First-principles data

Task: estimate the PET-OMat-S (machine-learned potential) result for hexagonal MoSe₈TaW₂ (space group P-6m2, hexagonal) (remark: doubtful: it includes the strain energy of another functional's geometry).
Answer: E_f -0.61 eV atom⁻¹

Task: estimate the PBEsol result for trigonal AlAs₃Ga₂ (space group P3m1, trigonal) (using the In₂AlAs₃ cell parameters).
Answer: average nearest-neighbour interatomic distance 2.574 angstrom and average nearest-neighbor distance at the 4-coordinate Ga site 2.576 angstrom